Computed values

| Crystal | Symmetry | System | Functional | Remark | Result |
|---|---|---|---|---|---|
| beta-gallia | C2/m | oxygen-oxygen pair (O_i–O_i), charge +1, spin 1/2, about C1 symmetry, nucleus: O with 1 O at 1.43 Å and 2 Ga at 1.89 to 1.94 Å, 2.46 Å from the atom with the most spin | PBEsol on HSE06 geometries | this charge is never the stable one | isotropic part of the ¹⁷O hyperfine tensor -2.36 MHz; ¹⁷O dipolar hyperfine coupling T (A∥ = a_iso + 2T) -7.58 MHz; quadrupolar coupling constant χ of oxygen-17 -14.7 MHz; Voronoi spin population of the atom 0.039 electrons |
| bare m-ZrO2(-111) surface | - | etch step CCl4(g) → CCl3 (near the surface, with no covalent bond to it) + Cl (on 1 Zr), where the CCl3 is held as a cation (CCl4 breaking its C-Cl bond), surface unit cell of 1.33 nm² | transition-state theory on rev-vdW-DF2//r2SCAN+rVV10 | not checked against measurements | log10 of the rate of passing over the activation barrier in s⁻¹ per available site, gas reactant at 1 Torr, 25 °C -5.5; log10 of the rate of passing over the activation barrier in s⁻¹ per available site, gas reactant at 1 Torr, 250 °C -2.4; log10 of the rate of passing over the activation barrier in s⁻¹ per available site, gas reactant at 1 Torr, 600 °C -0.6; base-10 logarithm of the forward rate constant in s⁻¹ at 25 °C, with the adsorbed state as the initial state -4.2; base-10 logarithm of the forward rate constant in s⁻¹ at 250 °C, with the adsorbed state as the initial state 3.1; base-10 logarithm of the forward rate constant in s⁻¹ at 600 °C, with the adsorbed state as the initial state 7.0 |
| amorphous In-Ga-Zn oxide (In:Ga:Zn = 1:1:4) | - | Zn atom (bonded to 4 O; 3.68 Å from the defect) at an O vacancy holding one H (charge +1; as H on metal; the missing O was bonded to 1 In and 2 Zn; nearest metals Zn at 1.8 Å, In at 2.0 Å, Zn at 3.0 Å, Zn at 3.1 Å and Ga at 3.1 Å) | HSE06 on r2SCAN geometries | such values missed their lab check; a learned potential made the glass | ⁶⁷Zn quadrupole coupling constant (C_Q) 25.5 MHz |
| α-arsenic(III) telluride | C2/m | zinc interstitial | DFT-HSE06 | a lower state may be missing; spin-orbit coupling matters here, and is left out; this method missed its lab check | (+2/0) thermodynamic transition level above the valence band edge 0.42 eV; (+2/0) thermodynamic transition level below the conduction band edge 0.34 eV |
| diamond cubic Si | Fd-3m | interstitial Nb, charge 0, spin 1/2, about C3v symmetry, nucleus: Si with 4 Si at 2.31 to 2.40 Å and 1 Nb at 2.52 Å, 2.52 Å from the atom with the most spin | r2SCAN on HSE06 geometries | sensitive to the k-mesh; rough, as it's sensitive to the k-mesh; the isotropic part lacks core polarization | isotropic HFCC of ²⁹Si 27.6 MHz; anisotropic ²⁹Si hyperfine constant b (A∥ = a + 2b) -2.09 MHz |
| wolfram | Im-3m | hop of a single Ni impurity into an adjacent W vacancy, hop length 2.74 Å, hop vector (0.5, 0.5, 0.5) in units of the lattice vectors a, b, c | DFT-r2SCAN | not checked against measurements; not relaxed in its magnetic state | migration barrier 0.82 eV |
| solid Ti(C5H5)2(CH3Se)2 (CH3Se has SMILES C[Se-]) | - | molecular crystal, space group P41212, 4 formula units per primitive cell | r2SCAN-D4//rev-vdW-DF2 | the same calculation in rev-vdW-DF2 missed its lab check on differences between like compounds | vibrationless sublimation energy Δ_subE at 0 K 110.9 kJ/mol; molar sublimation enthalpy Δ_subH_m(298 K) 106.5 kJ/mol; D4 dispersion contribution to the static sublimation energy 63.5 kJ/mol |
| polar orthorhombic (Pca21) HfO2 with Dy on 18.8% of the cation sites and compensating vacancies on 4.69% of the O sites | - | stress-free, one quasi-random Hf26Dy6O61 cell, single domain, axis 1 the long one and 3 along the polarization as counted from fluorite | DFT-HSE06 | not checked against measurements; the polar phase is strongly distorted | piezoelectric coefficient d33 -0.5 pm/V; piezoelectric coefficient d31 0.5 pm/V; piezoelectric coefficient d32 -0.5 pm/V; piezoelectric coefficient d15 3.6 pm/V; piezoelectric coefficient d24 7.8 pm/V; film piezoelectric modulus d33,f under substrate clamping, along c -0.48 pm/V |
| self-trapped holes (a peroxide at charge +2) in amorphous In-Ga-Zn oxide (In:Ga:Zn = 2:1:2) | - | on atoms within a few Å of an O site at the top of the valence band, originally bonded to Zn at 1.97 Å, Zn at 2.01 Å, In at 2.12 Å, In at 2.15 Å | HISS | a learned potential made the glass; not checked against measurements, and a related check on crystals missed; one site in one model | (+2/0) thermodynamic transition level below the conduction band edge 2.24 eV; (+2/0) thermodynamic transition level above the valence band edge 0.99 eV |
| amorphous HfO2 surface bearing 6.7 OH groups per nm² | - | reaction O-[C4H12NSi]* + HfCp(NMe2)3 → O-Hf(C5H5)(NMe2)2* + [C4H12NSi]NMe2 (HfCp(NMe2)3 = (cyclopentadienyl)tris(dimethylamido)hafnium) at a full inhibitor layer of bis(dimethylamino)dimethylsilane (bound by SiMe2(NMe2)2 + H* → SiC4H12N* + C2H7N; 1.7 per nm²), 1.19 nm² slab cell, gas phase at 10 Pa | transition-state theory on ωB97M-V//r2SCAN+rVV10 | not checked against measurements; a higher saddle may lie on the way; an unconfirmed saddle; one patch of a glass that a learned potential made; other bonds change too; with estimated vibrations | log10(k/s⁻¹) from the adsorbed state at 250 °C -10.1 |
| the reaction CHCHCHCCH* → CHCHCCH* + CH* on Si-terminated hexagonal MoSi2(10-11) | - | - | rev-vdW-DF2 | not checked against measurements | energy change of the surface reaction, each species adsorbed on its own -0.16 eV |
| Si in place of Mo in the Mo(110)/Al2O3 (amorphous)/Mo(110) heterostructure with a surplus of 6.2 O per nm² | - | at interface 1, in the electrode monolayer next to the oxide, with 6 Mo–defect and 3 O–defect bonds, 8.9×10¹³ cm⁻² | DFT-r2SCAN | one site in one model; not checked against measurements | formation energy at the electrode's Fermi level (against Si and bcc Mo) -0.19 eV |